First-principles data

Q: What does r2SCAN with HSE06 band edges give for As at the Ge position (AsGe) in monoclinic Ge(SO<sub>3</sub>)<sub>2</sub> [P2<sub>1</sub>/c] (in the growth environment that most promotes this defect)?
A: The formation energy (charge +1, Fermi level at VBM) is -0.99 eV, the formation energy (charge 0, Fermi level at VBM) is 2.00 eV and the formation energy (charge -1, Fermi level at VBM) is 4.68 eV.

Q: What does r2SCAN with HSE06 band edges give for S on the B site (SB) in rhombohedral AgBS<sub>2</sub> [R3c] (in the growth environment that most promotes this defect)?
A: The formation energy (charge +1, Fermi level at VBM) is 1.12 eV, the formation energy (charge 0, Fermi level at VBM) is 2.06 eV and the formation energy (charge -1, Fermi level at VBM) is 3.33 eV.

Task: estimate the r2SCAN+rVV10 with HSE06 band edges result for N at the Se position (NSe) in monoclinic K<sub>2</sub>AgAs<sub>3</sub>Se<sub>6</sub> [P2<sub>1</sub>/c] (Wyck. 4e, frac. coords 0.22 0.09 0.92, defect's lowest-energy growth limit).
Answer: formation energy (charge +1, Fermi level at VBM) 3.15 eV, formation energy (charge 0, Fermi level at VBM) 2.81 eV and formation energy (charge -1, Fermi level at VBM) 3.42 eV

Task: estimate the r2SCAN with HSE06 band edges result for Al at the Mg position (AlMg) in tetragonal MgGeAs<sub>2</sub> [I-42d] (in the growth environment that most promotes this defect) (remark: further charges may be stable).
Answer: formation energy (charge +1, Fermi level at VBM) -0.30 eV and formation energy (charge -1, Fermi level at VBM) 3.16 eV

Q: What does r2SCAN+rVV10 with HSE06 band edges give for Ni at the W position (NiW) in tungstenite (WS<sub>2</sub>) [P6<sub>3</sub>/mmc] (in the growth environment that most promotes this defect)?
A: The formation energy (charge -4, Fermi level at VBM) is 8.82 eV.

Task: estimate the r2SCAN with HSE06 band edges result for a N vacancy (VN) in rhombohedral In<sub>2</sub>(CN<sub>2</sub>)<sub>3</sub> [R-3c] (in equilibrium with the competing phases the host would decompose into).
Answer: formation energy (charge +1, Fermi level at VBM) -0.37 eV

Q: What does r2SCAN with HSE06 band edges give for F vacancy in CaF2 [Fm-3m] (in the growth that favours it most)?
A: The formation energy (charge +1, Fermi level at VBM) is -6.76 eV, the formation energy (charge 0, Fermi level at VBM) is 0.67 eV and the formation energy (charge -1, Fermi level at VBM) is 9.22 eV.

Task: estimate the r2SCAN+rVV10 with HSE06 band edges result for F at the Se position (FSe) in tetragonal Ga<sub>4</sub>SnSb<sub>2</sub>Se [I-42m] (in the growth environment that most promotes this defect) (remark: further charges may be stable).
Answer: formation energy (charge +1, Fermi level at VBM) 1.84 eV and formation energy (charge -1, Fermi level at VBM) 1.94 eV